crystal; space group; system; theory; remark; result
Cs4I3Br; Im-3m; neutral I-on-Br antisite, 32-atom cell, from the pure elements; PBE; -; formation enthalpy 0.3 eV
Ni3Ga4; C2/m; (110) slab, film thickness 10.9 Å; LDA (VWN); doubtful: it includes the strain energy of another functional's geometry; surface energy 1.4 J/m^2